At the r2SCAN level, H_i near the HfO2/InAs(001) interface with In termination (2.1 Å into the InAs from interface 1, the upper cation-terminated (001) face of InAs against HfO2, bonded to 1 As at charge +1, bonded to 1 In at charge -1) (remark: one site in one model; shallow levels aren't counted) shows a sole stable charge state within the InAs band gap of 1 e.